Computed values

When AsOF3 [P1] is calculated with r2SCAN with spin–orbit coupling, the spin-splitting energy ΔE (VB) is 0.00 meV and the CB spin splitting is 0.00 meV.
When CrRh4AuGa2 [P4/mmm, tetragonal] is calculated with DFT-r2SCAN, the B0 is 207 GPa.
When KMnP [P4/nmm, tetragonal] is calculated with r2SCAN+rVV10, the energy above hull (E_hull) is 0.0 meV/atom, the cohesive energy is 3.34 eV per atom and the ρ is 3.11 g/cc.
When La2Pt2Sn [P4/mbm] is calculated with DFT-r2SCAN, the imaginary part of the interband dielectric function at 0.5 eV is 91, the imaginary part of the interband dielectric function at 0.75 eV is 40, the imaginary part of the interband dielectric function at 1 eV is 34, the imaginary part of the interband dielectric function at 1.25 eV is 24, the imaginary part of the interband dielectric function at 1.5 eV is 18 and the imaginary part of the interband dielectric function at 2 eV is 12.
When chlorobenzoic acid (C7H5O2Cl) [P-1, triclinic] is calculated with r2SCAN+rVV10, the elastic stiffness constant C24 is 6.1 GPa, the elastic stiffness constant C25 is -2.5 GPa, the elastic stiffness constant C26 is -2.9 GPa, the elastic stiffness constant C34 is 9.0 GPa, the elastic stiffness constant C35 is -4.1 GPa and the elastic stiffness constant C36 is -7.5 GPa.
When Ca2RhRuO6 [P2_1/c, monoclinic] is calculated with DFT-r2SCAN, the electric field gradient (EFG) Vzz at ruthenium nuclei is -2.10 ×10²¹ V/m², the quadrupole asymmetry parameter for ruthenium is 0.42, the magnitude of CQ(Ru) is 23.4 MHz and the highest zero-field quadrupole resonance frequency of the Ru nuclei is 6.78 MHz.
When C13H8ClNO4 [Cc, monoclinic] is calculated with r2SCAN+rVV10, the per-atom electron population of the occupied N(2p) states is 1.8, the centroid of the occupied N 2p PDOS (E_VBM = 0) is -7.74 eV, the per-atom electron population of the occupied Cl(3p) states is 5.0 and the centroid of the occupied Cl 3p PDOS (E_VBM = 0) is -2.86 eV.
We ran DFT-r2SCAN on Co5Pt4 [I4/mmm, tetragonal] and found that its unscreened Drude ħω_p is 5.33 eV, its −ε1/ε2 at 633 nm is 0.45, its solar absorptance of an opaque sample is 30 %, its fraction of daylight transmitted by a 10-nm-thick film is 17 %, its hyperbolic spectral bandwidth Δ(ħω) is 0.00 eV and its avg. Im ε_inter for λ from 800 to 2500 nm is 59.
We ran r2SCAN+rVV10 on Rb2CePaSe4 [P2/m] and found that its formation energy is -1.77 eV per atom.
When SrTa2Ir2 [I4/mmm] is calculated with DFT-r2SCAN, the DOS at the Fermi level is 0.56 per eV per atom.
When Fr2RbEuCl6 [R-3m, rhombohedral] is calculated with r2SCAN+rVV10, the effective density of states at the valence band edge at 300 K is 2.5e+20 cm⁻³, the valence-band separation Ev1 − Ev2 within the VBM spin channel is 0.00 eV and the magnitude of the VBM offset between spin channels is 0.35 eV.
When La2Pt3AlGe4 [P-4m2, tetragonal] is calculated with DFT-r2SCAN, the D(EF) with spin-orbit interaction is 0.33 per eV per atom.
When La2CeSi2 [P4/mbm, tetragonal] is calculated with DFT-r2SCAN, the magnetization M is 0.00 μB/atom.
We ran r2SCAN+U shifted to the HSE06 gap on InWOF2 [P4/mmm, tetragonal] and found that its refractive index in the long-wavelength limit is 2.39, its electronic contribution to the dielectric constant is 5.72, its real refractive index (589 nm) is 2.78, its optical birefringence (λ → ∞) is 0.219, its birefringence Δn at 589 nm is 0.168 and its threshold energy for direct absorption of 1 per micrometer is 1.85 eV.
When Ag4HgSi2S7 [Cc, monoclinic] is calculated with DFT-r2SCAN, the mean atoms-in-molecules (AIM) basin volume for Ag is 21.3 Å3, the mean atoms-in-molecules (AIM) basin volume for Hg is 24.4 Å3, the mean atoms-in-molecules (AIM) basin volume for Si is 6.0 Å3 and the mean atoms-in-molecules (AIM) basin volume for S is 26.2 Å3.
When Ta2MnFeIr2Zn2 [P-4m2] is calculated with DFT-r2SCAN, the magnitude of CQ(Zn) is 1.73 MHz and the highest zero-field quadrupole resonance frequency of the Zn nuclei is 0.511 MHz.
When NiAs-type manganese telluride is calculated with DFT-r2SCAN, the Neel temperature is 388 K, the magnetic transition temperature (MFA) is 533 K, the TCW is -604 K, the spin-wave bandwidth is 60 meV, the maximum spin-wave velocity is 28 km/s and the magnon velocity (minimum) is 18 km/s. When it is measured, the Néel temperature is 307 K (thermopower in magnetic field) and the Curie-Weiss temperature is -690 K (hexagonal, polycrystal, magnetic susceptibility).
We ran r2SCAN+U+rVV10 on Li2FeI4 [P-42m, tetragonal] and found that its largest spin magnetic moment in an atom-centered sphere is 3.61 Bohr magnetons.
When Y2Cu15Al2 [R-3m, rhombohedral] is calculated with DFT-r2SCAN, the V/N is 13.7 Å3/atom.
When Sc2Pt2In3Ga [Cm, monoclinic] is calculated with DFT-r2SCAN, the imaginary part of the interband dielectric function at 3 eV is 15 and the imaginary part of the interband dielectric function at 5 eV is 9.1.
When Ca2O(SO4) [C2/m, monoclinic] is calculated with DFT-r2SCAN, the energy above hull (E_hull) is 99 meV/atom, the cohesive energy is 5.16 eV per atom and the ρ is 2.93 g/cc.
When Sc2Rh3Ge5 [Cmc21] is calculated with DFT-r2SCAN, the Fermi-level DOS projected onto Sc 3d orbitals (per eV per Sc atom) is 0.44, the Fermi-level DOS projected onto Rh 4d orbitals (per eV per Rh atom) is 0.35, the Fermi-level DOS projected onto Ge 4s orbitals (per eV per Ge atom) is 0.034 and the Fermi-level DOS projected onto Ge 4p orbitals (per eV per Ge atom) is 0.25.
When Y2Ir3Ge [R-3m, rhombohedral] is calculated with DFT-r2SCAN, the optical dielectric constant (real part, 633 nm) is 1.5 and the optical dielectric constant (imaginary part, 633 nm) is 22.
We ran DFT-r2SCAN on Sm2(CN2)3 [C2/m, monoclinic] and found that its modulus of rigidity is 40.1 GPa, its elastic modulus is 107 GPa, its Poisson's ratio σ is 0.33, its ρ is 4.68 g/cc, its bulk modulus is 92.0 GPa and its universal anisotropy is 2.0.